Computed values

## pyrite-type SnO<sub>2</sub> (Pa-3), missing oxygen atom (v<sub>O</sub>)
r2SCAN with HSE06 band edges results
remark: further charges may be stable
transition level above valence band (+2/+1): 2.54 eV
transition level below conduction band (+2/+1): 0.02 eV
transition level above valence band (+1/0): 2.56 eV
transition level below conduction band (+1/0): 0.01 eV